compound & case & functional & remark & intrinsic-atomic-orbital (IAO) charge of O (ground state) [e] \\
\hline
SiO2 on Si(001) (model 4) & O atom (bonded to 2 Si at 1.57 to 1.81 Å with an angle of 153°; 0.0 Å from the defect's centre; 3.1 Å into the amorphous SiO2 from the interface) at an O dangling bond (backed by one Si) (charge -1; 3.1 Å into the amorphous SiO2 from the interface) in a stack & hybrid DFT (HSE06) & one small model of the interface & -0.93 \\